Simulation summary

| formula | space group | functional | average electron effective mass [m_0] |
|---|---|---|---|
| trigonal BaTlAs (barium thallium arsenide) | P3m1, #156 | DFT-PBEsol | 0.30 |